Computed values

- amorphous InGaZnO4 with 6.9 OH per nm², band of the bend of OH bonded to Ga and In (mixed with the torsion of OH bonded to Si; bend of OH bonded to two Zn; the 3rd highest in wavenumber of 5 such; 2 modes per cell) at the reacting site after the step O-SiH2(NEt2)* + H2O → O-SiH2(OH)* + HNEt2 (earlier: SiH2(NEt2)2 binds at O-H and loses NEt2 as HNEt2), 1.2 nm² cell: r2SCAN+rVV10 (remark: such values missed their lab check in r2SCAN+rVV10; one small patch, and a learned potential made the glass; the product may have lower forms) min. harmonic freq. in the band 859 1/cm, upper end of the band's harmonic frequency range 888 1/cm, harmonic wavenumber for polarization perpendicular to the surface 872 1/cm, harmonic IR band position for light polarized parallel to the surface 863 1/cm
- (101) surface of α-cristobalite SiO2 with 4.9 Q³ silanols/nm², band of the bend of OH bonded to Si (mixed with the Si-O stretch of OH bonded to Si; 2 modes per cell) at the reacting site after the step O-H* + SiH3(NiPr2) → O-SiH3* + HNiPr2, A_cell = 1.6 nm²: r2SCAN+rVV10 (remark: such values missed their lab check in r2SCAN+rVV10; the product may have lower forms) min. harmonic freq. in the band 863 1/cm, upper end of the band's harmonic frequency range 887 1/cm, harmonic wavenumber for polarization perpendicular to the surface 882 1/cm, harmonic IR band position for light polarized parallel to the surface 867 1/cm